Calculated properties

1. SnSiGe2O8 (P-1), +1% biaxial strain in the (001) plane: r2SCAN meta-GGA directionally averaged hole effective mass (harmonic mean) 1.375 m₀, total energy per atom referenced to zero strain 2.354 meV/atom, average in-plane normal stress (+ tensile, − compressive) 4.286 GPa
2. LaLuAl₂O₆ (No. 164): r2SCAN meta-GGA directionally averaged hole effective mass (harmonic mean) 1.775 m₀